{"formula": "orthorhombic Sr2PdAuIn4 (010)", "sg": "Amm2, no. 38", "case": "11.4 Å thick film", "xc": "WC", "remark": "doubtful: it includes the strain energy of another functional's geometry", "E_surf [J/m^2]": 0.91}
{"formula": "monoclinic MgTaVO6", "sg": "Cm, no. 8", "xc": "WC", "remark": "doubtful: it includes the strain energy of another functional's geometry", "mixing energy relative to MgV2O6 and MgTa2O6 in the C2/m structure [meV atom⁻¹]": 14.42}
{"formula": "geikielite (magnesium titanate)", "sg": "R-3, no. 148", "case": "Cr(Mg) defect, 1 in every 14 substituted", "xc": "GGA-PBEsol", "substitution energy E_sub [eV]": 3.05}
{"formula": "orthorhombic CaEuFe4Si4", "sg": "Cmmm, no. 65", "xc": "HSE", "remark": "doubtful", "arithmetic mean of the Voigt and Reuss shear moduli [GPa]": 61.11, "Young's modulus E in the Hill approximation [GPa]": 147.2, "maximum zone-centre vibrational frequency of the computational cell [cm-1]": 424.0, "Hill-averaged Poisson ratio": 0.204, "longitudinal wave velocity of the polycrystalline aggregate [km s⁻¹]": 5.668, "polycrystalline transverse sound velocity [km s⁻¹]": 3.455}
{"formula": "rhombohedral zinc oxide (ZnO)", "sg": "R3m, no. 160", "case": "V(Zn)[0] defect (site 2 of 3), calculated in a cell of 24 atoms", "xc": "r²SCAN", "average outward breathing displacement of the defect's nearest neighbours [Å]": 0.157, "largest host-atom relaxation distance [Å]": 0.179}
{"formula": "CrRh3", "case": "(100) film, about 8 Å thick, with V for the outermost Cr", "xc": "GGA-PBEsol", "net spin moment [μB/atom]": 0.15}
{"formula": "trigonal Mg3IrCu2", "sg": "P-3m1, no. 164", "case": "V(Mg)[0] defect (next to 7 Cu, 1 Ir and 6 Mg), calculated in a cell of 48 atoms", "xc": "r²SCAN", "DOS near E_F (about ±0.4 eV) [states/eV per atom]": 0.305}
{"formula": "rhombohedral ordered Ta0.75Nb0.25C", "sg": "R-3m, no. 166", "case": "Ti(Ta) defect (site 3 of 3), 5.56% Ti doping", "xc": "HSE", "DOS near E_F (about ±0.4 eV) [states/eV per atom]": 0.272}